First-principles data

We ran PET-OMAD-S (machine-learned potential) on NbVRu3Sn2 (R3m, No. 160) and found that its VRH shear modulus G is 77.76 GPa, its Hill Young's modulus E_H is 205.9 GPa, its C11 is 296.0 GPa, its C12 is 150.7 GPa, its C13 is 138.6 GPa and its C33 is 304.2 GPa.